Computed values

* Cl-terminated Si(100)-(2×1), one Cl per dimer atom, etch step (*Si)2(*SiCl)SiCl + HCl(g) → (*Si)2SiCl2 + *SiHCl (HCl breaking the Si-Si dimer bond), 1.18 nm² cell: HSE06-D3(BJ)//r2SCAN+rVV10 (remark: not checked against measurements) initial-state adsorption energy E_ads (negative values indicate binding) -0.17 eV, energy of reaction, separated reactants to product -0.10 eV
* (0001) surface of β-Si3N4 covered by 6.0 NH2 and 6.0 NH per nm², reaction N-MoCl4* + NH3 → N-MoCl3(NH2)* + HCl (co-reactant's ligand exchange; following N-H* + MoCl5 → N-MoCl4* + HCl; the grafted Mo is bonded to one N of the surface; one surface proton has also moved), 1.50 nm² cell: RPBE//r2SCAN+rVV10 (remark: not checked against measurements) binding energy before reaction (negative if bound) -0.36 eV
* α-cristobalite SiO2(101) surface with a single-silanol density of 4.9 nm⁻², reaction La-O-H* + HfCl4 → La-O-HfCl3* + HCl (next cycle's ligand exchange; following O-H* + LaCp3 → O-La(C5H5)2* + CpH and then O-La(C5H5)2* + H2O → O-La(C5H5)(OH)* + CpH and then O-La(C5H5)(OH)* + H2O → O-La(OH)2* + CpH; the grafted La is bonded to two O and two OH of the surface), 1.63 nm² cell: r2SCAN+rVV10 (remark: not checked against measurements; the reference surface relaxed to a lower form) binding energy before reaction (negative if bound) -2.66 eV, best-site reaction energy including product desorption, from separated reactants to separated products (best of the sites found) -0.71 eV
* hydrogen-terminated Ge(111) surface, reaction Si3H8(g) + H* → SiH3* + Si2H6(g) (exchange with a surface group; the two bonds swap partners) at a surface Ge atom, 1.25 nm² cell: ωB97M-V//r2SCAN+rVV10 with a CCSD(T) cluster correction (remark: not checked against measurements) binding energy before reaction (negative if bound) -0.40 eV, energy of the separated products relative to the separated reactants -0.41 eV, reaction energy to the adsorbed product state, referenced to the separated reactants, before desorption -0.70 eV, desorption energy of the gas-phase product 0.30 eV
* clean GaP(110), reaction SiH4(g) → SiH3* + H* (dissociative adsorption; SiH3 goes to the P atom and H to the Ga atom) at two bonded surface atoms (bare Ga and bare P), 1.25 nm² cell: r2SCAN+rVV10 (remark: not checked against measurements) initial-state adsorption energy ΔE_ads (negative if energetically favourable) -0.39 eV, final-state energy referenced to the separated reactants -0.92 eV
* pristine α-Al2O3(0001), etch step CF4(g) → CF2 (on 1 O) + 2 F (each on 1 Al) (CF4 breaking its C-F bond), 1.37 nm² cell: rev-vdW-DF2//r2SCAN+rVV10 (remark: not checked against measurements) initial-state adsorption energy E_ads (negative values indicate binding) -0.31 eV, energy of reaction, separated reactants to product -2.43 eV
* otherwise hydrogen-covered (0001) face of 4H-SiC with bilayer steps, reaction SiHCl(g) → SiHCl* (addition to dangling bonds; the Si atom bridges the two sites) at two neighbouring atoms of a step's edge (bare C and bare C), 2.62 nm² cell: RPBE//r2SCAN+rVV10 (remark: not checked against measurements; one of the step's bonds has already formed) binding energy before reaction (negative if bound) -2.49 eV
* clean Si(001)-(2×1) with one top-layer Ge neighbour that is not bonded to the reaction site, at the nearest like site, reaction SiH2Cl2(g) → SiHCl2* + H* (dissociative adsorption) at the two atoms of one dimer (bare Si and bare Si), 2.36 nm² cell: rev-vdW-DF2//r2SCAN+rVV10 (remark: not checked against measurements) binding energy before reaction (negative if bound) -0.49 eV, product energy referenced to the separated reactants -2.17 eV
* clean Ge(001) 2×1, reaction SiH4(g) → SiH3* + H* (dissociative adsorption; SiH3 goes to the P atom and H to the Ge atom) at the two atoms of one dimer (bare Ge and bare P), 2.56 nm² cell: rev-vdW-DF2//r2SCAN+rVV10 (remark: not checked against measurements) binding energy before reaction (negative if bound) -0.30 eV, product energy referenced to the separated reactants -1.10 eV
* clean Ga-adatom GaN(0001)-(2×2) surface, reaction PH3(g) → PH2* + H* (dissociative adsorption; PH2 goes to the Ga rest atom and H to the Ga adatom) at an adatom and the nearest rest atom (bare Ga and bare Ga), 1.05 nm² cell: r2SCAN+rVV10 (remark: not checked against measurements) binding energy before reaction (negative if bound) -1.30 eV, product energy referenced to the separated reactants -1.66 eV
* pristine Cu2O(111) surface, reaction HfCl4 → HfCl3* + Cl* (dissociative adsorption), 1.24 nm² cell: RPBE//r2SCAN+rVV10 (remark: not checked against measurements; the reference surface relaxed to a lower form) binding energy before reaction (negative if bound) -0.89 eV, product energy referenced to the separated reactants -1.28 eV
* clean Si(001) 2×1, reaction SiH3CH3(g) → SiH2CH3* + H* (dissociative adsorption; SiH2CH3 goes to the As atom and H to the Si atom) at the two atoms of one dimer (bare Si and bare As), 2.36 nm² cell: r2SCAN+rVV10 (remark: not checked against measurements) binding energy before reaction (negative if bound) -0.54 eV, product energy referenced to the separated reactants -1.39 eV
* aminated monoclinic HfO2(001), with 3.8 bridging NH2 and 3.8 bridging OH per nm², reaction N-H* + Hf(NMe2)4 → N-Hf(NMe2)3* + HNMe2 (first ligand exchange), 1.06 nm² cell: HSE06-D3(BJ)//r2SCAN+rVV10 (remark: not checked against measurements) binding energy before reaction (negative if bound) -1.67 eV, energy of the separated products relative to the separated reactants -1.39 eV, best-site reaction energy including product desorption, from separated reactants to separated products (best of the sites found) -1.53 eV, reaction energy to the adsorbed product state, referenced to the separated reactants, before desorption -1.77 eV, desorption energy of the gas-phase product 0.38 eV